First-principles data

Task: estimate the DFT (r2SCAN) result for the (0001) surface of BaBiSbO6 (P312).
Answer: ionization potential 4.89 eV

Task: estimate the r2SCAN, against HSE06's band edges result for O vacancy in BaZnO2 (P3121).
Answer: EC − ED of the O vacancy 1.54 eV and depth ΔE of the deepest defect level from the closer of Ec and Ev 1.95 eV

Q: What does DFT (r2SCAN) give for K3Yb2(PO4)3 (Ia-3d)?
A: The enthalpy of formation is -2.77 eV atom⁻¹.

Q: What does r2SCAN+rVV10 give for ZnNiP2S6 (P21/c)?
A: The modulus of rigidity (G) is 31 GPa and the elastic modulus (E) is 77 GPa.

Task: estimate the DFT (r2SCAN) result for Fe6Sn2B (P-62m).
Answer: highest magnetic moment on any atom 2.48 Bohr magnetons, magnetization 1.38 T, absolute value of the spin polarization at EF 53 % and ferromagnetic stabilization energy relative to the lowest competing magnetic order 8 meV per magnetic atom

Q: What does DFT (r2SCAN) give for Al2TeO6 (P42/mnm)?
A: The density ρ is 5.32 g/cm3, the decomposition energy ΔEd (compound minus competing phases) is -128 meV/atom and the cohesion energy is 5.32 eV atom⁻¹.

Q: What does DFT (r2SCAN) give for CrV3O9 (C2/c)?
A: The average volume per atom is 14.9 Å3/atom.

Q: What does DFT (r2SCAN) give for CaAs2O6(0 1 0) surface (C2/c)?
A: The surface energy per unit area is 0.52 J m⁻².